First-principles data

Within r2SCAN, orthorhombic AlCaCdFeO5 in P212121 is found to have a shear modulus of 64 GPa and a Young's modulus of 169 GPa.

CsTb3Ni8As8 in P4/mmm was studied in r2SCAN, where its shear modulus equals 37 GPa and its Young's modulus equals 96 GPa.

tetragonal scheelite BiO4V was studied in r2SCAN+rVV10, where its shear modulus equals 50 GPa and its Young's modulus equals 135 GPa.

Within r2SCAN, rhombohedral Co4Ge in R-3m is found to have a shear modulus of 84 GPa and a Young's modulus of 221 GPa.

orthorhombic B4MnPr in Pbam was studied in r2SCAN, where its shear modulus equals 159 GPa and its Young's modulus equals 361 GPa.

Within r2SCAN, orthorhombic AlGe2SbZr2 in Cmcm is found to have a shear modulus of 69 GPa and a Young's modulus of 171 GPa.

Within r2SCAN, monoclinic AlAs2LiSe2Sr3 in P2/m is found to have a shear modulus of 34 GPa and a Young's modulus of 83 GPa.

tetragonal Ge2HfO8Zr in I-4 was studied in PBEsol, where its shear modulus equals 93 GPa and its Young's modulus equals 246 GPa.